Computed values

At the r²SCAN level, the (110) facet of Fe₃Ni₁₃ (space group Im-3m) shows a surface energy of 2.57 J/m².

At the r²SCAN level, the (211) surface of TaMo4 (space group I4/m) shows a surface energy of 3.03 J/m².

According to r²SCAN, the (110) facet of BaAg₂Te₂ (space group Pnma) has a surface energy of 0.43 J/m².

At the r²SCAN level, the (20-1) facet of SrVSe₃ (space group P2₁) (remark: perhaps lowered by a distortion) shows a surface energy of 0.29 J/m².

At the r²SCAN level, the (120) facet of wurtz-stannite Ag₂CdGeS₄ (remark: perhaps lowered by a distortion) shows a surface energy of 0.25 J/m².

At the r²SCAN level, the (20-1) surface of NaLaMgWO6 (space group C2/m) shows a surface energy of 1.09 J/m².

According to r²SCAN, the (001) surface of K2MnCr2S6 (space group C2/m) has a surface energy of 0.37 J/m².

At the r²SCAN level, the (110) facet of Na₃BP₂ (space group P2₁/c) shows a surface energy of 0.30 J/m².

At the r²SCAN level, the (12-32) facet of tricalcium aluminate (space group R-3) shows a surface energy of 1.42 J/m².

At the r²SCAN level, the (103) facet of Y₂Ni₄GaSi₃ (space group P-4m2) (no spin) shows a surface energy of 1.70 J/m².

At the r²SCAN level, the (20-21) facet of ErHPo (space group P-6m2) (remark: may be polar) shows a surface energy of 0.74 J/m².

According to r²SCAN, the (001) facet of Hf₂ZnSb₃ (space group P-4m2) has a surface energy of 0.72 J/m².

At the r²SCAN level, the (10-1) facet of CsCuSe₂ (space group P2₁/c) (remark: perhaps lowered by a distortion) shows a surface energy of 0.20 J/m².

At the r²SCAN level, the (111) facet of auric oxide (space group Fdd2) (remark: may be polar) shows a surface energy of 0.89 J/m².

At the r2SCAN+rVV10 level, the (120) surface of CaLaGa3S7 (space group Cmm2) shows a surface energy of 0.77 J/m².

According to r²SCAN, the (011) facet of CaGa₂Te₄ (space group Cccm) has a surface energy of 0.18 J/m².

At the r2SCAN+rVV10 level, the (20-21) facet of CaMg₂As₂ (space group P-3m1) shows a surface energy of 0.92 J/m².

At the r²SCAN level, the (111) surface of TiW (space group Cmmm) shows a surface energy of 2.54 J/m².

At the GGA-PBEsol level, the (111) surface of La2ZnTiO6 (space group P21/c) shows a surface energy of 1.04 J/m².

At the r²SCAN level, the (1-10) facet of BaSrCeZrO₆ (space group P-1) shows a surface energy of 0.99 J/m².

According to r²SCAN, the (010) facet of HfTi₂C (space group Cmmm) has a surface energy of 2.01 J/m².

According to r2SCAN+rVV10, the (105) facet of SrCdBi₂ (space group I4/mmm) has a surface energy of 0.60 J/m².

According to r²SCAN, the (10-11) surface of Pd3Se8 (space group R-3) has a surface energy of 0.27 J/m².

At the r²SCAN level, the (10-13) facet of thallous selenide (space group P-3m1) (remark: perhaps lowered by a distortion) shows a surface energy of 0.15 J/m².